Calculated properties

* carbon (Fd$\bar{3}$m, cubic), Al–Mg defect pair ($\mathrm{Al_{C}}$–$\mathrm{Mg_{C}}$), charge +1, spin 1, about C3v symmetry, nucleus: C with 3 C at 1.49 to 1.51 Å and 1 Mg at 1.99 Å, with the most spin, mean of 3 alike: DD-PBE0 on HSE06 geometries isotropic HFCC for ¹³C 48.8 MHz, anisotropic ¹³C HFC A$_{aniso}$ (A∥ = A$_{iso}$ + 2A_aniso) 24.8 MHz, integrated spin magnetization in the atom's Voronoi volume 0.422 electrons
* 4H-SiC (P63mc), Au on Si's site, 4H polytype, charge -2, spin 1/2, on the hexagonal site of Si, about Cs symmetry, nucleus: C with 4 Si at 1.87 to 1.90 Å, 4.79 Å from the atom with the most spin, mean of 4 alike: PBEsol on HSE06 geometries isotropic HFCC for ¹³C 4.44 MHz, anisotropic ¹³C HFC A$_{aniso}$ (A∥ = A$_{iso}$ + 2A_aniso) 1.32 MHz, integrated spin magnetization in the atom's Voronoi volume 0.012 electrons